Calculated properties

Ni7Si3 (space group C2/m, monoclinic), (001) facet, without spin polarization; r2SCAN meta-GGA; surface energy 2.08 J/m²
Au3CaLi2 (space group P6_3/mmc, hexagonal), (10-13) facet; r2SCAN meta-GGA; surface energy 0.80 J/m²
MgSb2 (space group Immm, orthorhombic), (011) facet; r2SCAN+rVV10; surface energy 0.44 J/m²
WNiBa2O6 (space group Fm-3m, cubic), (110) facet; r2SCAN+U+rVV10; surface energy 1.31 J/m²
kesterite SnZnCu2Se4 (space group I-4, tetragonal), (123) facet; r2SCAN meta-GGA; surface energy 0.47 J/m²
RuCsS2 (space group C2/c, monoclinic), (110) facet; r2SCAN meta-GGA; surface energy 0.18 J/m²
GaCoFe3 (space group R-3m, rhombohedral), (01-12) facet; r2SCAN meta-GGA; surface energy 2.38 J/m²
KGdC2O6 (space group C2/c, monoclinic), (22-1) facet; r2SCAN meta-GGA; surface energy 0.48 J/m²
Y2Si (space group Cmcm, orthorhombic), (001) facet; DFT (PBEsol); surface energy 1.24 J/m²
L12 ScPt3 (space group Pm-3m), (111) surface; r2SCAN+rVV10; surface energy 2.33 J/m²
WVTa (space group I4mm, tetragonal), (105) facet; r2SCAN meta-GGA; surface energy 3.01 J/m²
Ca7CuZn24O32 (space group P1), (1-10) surface; r2SCAN meta-GGA; surface energy 0.83 J/m²
MgHf2N3 (space group P-3m1), (10-13) surface; r2SCAN meta-GGA; surface energy 1.64 J/m²
Sn2BaS5 (space group Pccn, orthorhombic), (102) facet; r2SCAN meta-GGA; surface energy 0.33 J/m²
BiPbZnSb (space group R3m, rhombohedral), (11-23) facet; r2SCAN+rVV10; surface energy 0.52 J/m²
Ga2ZnZr2 (space group P4/mbm, tetragonal), (110) facet; r2SCAN meta-GGA; surface energy 1.84 J/m²
GaInTe (space group P3m1, trigonal), (02-21) facet; r2SCAN meta-GGA; surface energy 0.28 J/m²
Cu3Pd4Ge (space group I4/mmm, tetragonal), (103) facet; r2SCAN meta-GGA; surface energy 1.61 J/m²
CoBe3 (space group P4/mmm), (111) surface; r2SCAN meta-GGA; surface energy 2.23 J/m²
TcIn7Ag8Te8Se8 (space group C2, monoclinic), (10-1) facet; r2SCAN+rVV10; surface energy 0.50 J/m²
La2BaO4 (space group Fd-3m, cubic), (100) facet; r2SCAN meta-GGA; surface energy 0.84 J/m²
monoclinic Li3BN2, (12-2) facet; r2SCAN meta-GGA; surface energy 0.75 J/m²
ThAs2 (space group Pnma), (210) surface; r2SCAN meta-GGA; surface energy 0.97 J/m²
Ni3Co2Th (space group Cmmm, orthorhombic), (201) facet; r2SCAN meta-GGA; surface energy 2.02 J/m²
Ga2GeSe (space group I-42d, tetragonal), (211) facet; r2SCAN meta-GGA; surface energy 0.68 J/m²
La3Si2O (space group C2/c, monoclinic), (101) facet; r2SCAN+rVV10; surface energy 0.96 J/m²
Bi3Pd2Sr3 (space group Cmcm, orthorhombic), (170) facet; r2SCAN meta-GGA; surface energy 0.57 J/m²
PtNi7Si8 (space group P-1, triclinic), (20-1) facet, without spin polarization; r2SCAN meta-GGA; surface energy 1.86 J/m²
ordered Mg0.6875Cd0.25Zn0.0625Te (space group I-42m, tetragonal), (312) facet; r2SCAN meta-GGA; surface energy 0.50 J/m²
Pt8Lu (space group I4/mmm, tetragonal), (411) facet; r2SCAN meta-GGA; surface energy 1.85 J/m²
KCs2SbBr6 (space group Fm-3m, cubic), (111) facet; r2SCAN+rVV10 (remark: perhaps lowered by a distortion); surface energy 0.19 J/m²
MgZnSnO4 (space group Imma), (101) surface; r2SCAN meta-GGA; surface energy 1.33 J/m²